* amorphous InGaZnO4 of low density (5.24 g/cm³), H atom (neighbours Ga at 1.68 Å (which has 4 O), Zn at 1.97 Å (2 O); nearest O at 2.55 and 2.59 Å) at an O vacancy holding one H (charge -1; as H on metal; the missing O was bonded to 1 In, 1 Ga and 1 Zn; nearest metals Zn at 1.5 Å, Ga at 1.9 Å, In at 2.2 Å, Zn at 2.7 Å and In at 3.1 Å): HSE06 on r²SCAN geometries (remark: such values missed their lab check, which had only other elements; a learned potential made the glass; metals trap two of the electrons, and in HSE06 such forms are almost never as stable as charge +1) C_Q (e²qQ/h) of ²H 0.053 MHz, electric field gradient asymmetry parameter 0.24
* amorphous In-Ga-Zn oxide (In:Ga:Zn = 5:1:6), O atom (bonded to 2 In, 1 Ga and 1 Zn at 1.95 to 2.33 Å), defect-free, quenched sample 2: r2SCAN meta-GGA (remark: such values missed their lab check; a learned potential made the glass) oxygen-17 quadrupolar coupling C_Q -1.04 MHz, electric field gradient asymmetry parameter 0.47